α-quartz SiO$_{2}$ (space group P3$_{2}$21, trigonal), phosphorus substitutional on silicon complexed with a germanium substitutional on silicon, charge 0, spin 1/2, about C1 symmetry, nucleus: P with 4 O at 1.49 to 1.55 Å, part of the defect, 3.17 Å from the atom with the most spin by hybrid DFT (HSE06) (remark: this charge is never the stable one) -> net unpaired spin inside the atomic Voronoi polyhedron 0.008 electrons, net p-electron spin within the atom's projector augmented-wave sphere 0.003 electrons, integrated d spin density inside the atomic PAW sphere 0.004 electrons
bare amorphous HfO2, reaction Hf* + WCl6(g) → [1 W in Hf's place, with 2 Cl adsorbed]* + HfCl4(g) at a top Hf atom (originally bonded to 5 O), 1.19 nm² cell by HSE06-D3(BJ)//r2SCAN+rVV10 (remark: not checked against measurements; one patch of a glass that a learned potential made) -> ΔE of the conversion reaction -3.66 eV
V_O defect in a stack of a-HfO$_{2}$ sandwiched between TiN(001) electrodes, with added O at an areal density of 5.2 nm⁻², 2.1 Å from the outermost electrode layer at interface 1, site with 1 Hf + 1 Ti nearest neighbours, areal density 8.6×10¹³ cm⁻² by LAK (remark: one site in one model) -> electrons donated by the defect to the electrode (Bader) 0.81
an isolated pair of neutral B and Ta atoms, lowest electronic state found, the interaction energy over the bare nuclei's repulsion by scalar-relativistic r2SCAN (remark: not checked against measurements; lacks spin-orbit coupling, which matters here) -> screening function φ(1.3 Å) 0.00170, screening function φ(1.4 Å) 0.000790, screening function φ(1.5 Å) 8.41e-05, screening function φ(1.6 Å) -0.000425, screening function φ(1.8 Å) -0.00103
cubic RuAl intermetallic (space group Pm-3m, cubic), freestanding 1.9-nm-thick (110)-oriented thin film, 9 atomic layers thick, top surface covered by an ordered fluorine overlayer at 7.9 atoms nm⁻², T = 300 K, current ∥ [001], from atomic-sphere projections by DFT (r2SCAN) -> fraction of the ballistic conductance carried by layer 6 from the top (Al/Ru) 11.1 %, fraction of the ballistic conductance carried by layer 7 from the top (Al/Ru) 10.0 %, fraction of the ballistic conductance carried by layer 8 from the top (Al/Ru) 10.9 %, fraction of the ballistic conductance carried by layer 9 from the top (Al/Ru) 13.1 %
[Co(C$_{3}$H$_{10}$N$_{2}$)(H$_{2}$O)$_{4}$]²⁺ in aqueous solution, octahedral, quartet, ligand bound by 2 amine N; ligand, in any protonation state: 1,3-diaminopropane by ωB97M-V/SMD//B3LYP-D4 with no outer waters -> highest occupied MO energy -9.319 eV, orbital energy of the possibly diffuse LUMO 0.490 eV, solvation energy ΔE$_{solv}$ in implicit solvent -833.2 kJ/mol, dipole moment about the center of mass 5.32 D
gas-phase reaction Al(CH3CH(CH3)O)(CH3)2 + SiH3OSiOSiH3 → Al(Si(CH3)(OSiH3)2)(CH3CH(CH3)O)(CH3), second reactant: a molecular model of a twofold Si, which is a silylene; surface modeled: silica by PW6B95-D3(BJ)//ωB97X-D3(BJ) (remark: not checked against measurements) -> activation enthalpy at 298 K relative to the separated reactants on the singlet surface -35.1 kJ/mol
amorphous Si$_{3}$N$_{4}$ film surface with NH$_{2}$ and NH site densities of 4.3 and 4.3 nm⁻², respectively, reaction N-[C6H12BO2]* + MoCl5 → N-MoCl4* + [C6H12BO2]Cl at a full inhibitor layer of pinacolborane (bound by HBpin + H* → BC6H12O2* + H2; 1.7 per nm²), 1.16 nm² supercell, gas pressure 10 Pa by transition-state theory on r2SCAN+rVV10 (remark: not checked against measurements; its edge-sharing tetrahedra may be unusually reactive; one patch of a glass that a learned potential made; the slab has a lower form; with estimated vibrations) -> log10 of the prefactor of the reaction from the adsorbed state in s⁻¹ at 400 °C 11.6, log10 k$_{fwd}$ (k$_{fwd}$ in s⁻¹, adsorbed reactant) at 400 °C -4.0